Simulation summary

hydroxylated α-cristobalite SiO2(101) surface with a single-silanol density of 4.9 OH/nm², etch step (*NH)3SiF + HF(g) + NH3(g) → (*NH)2SiF2 + *NH2 + NH3(g) (HF breaking the Si-N back bond, with NH3 as the proton's relay; NH in place of three of the site's O neighbours), 1.63 nm² supercell
functional: ωB97M-V//r²SCAN+rVV10 with a CCSD(T) cluster correction
remark: not checked against measurements; a proton is already shared or passed in the adsorbed state
co-adsorption energy of both molecules before reaction (negative if bound): -1.29 eV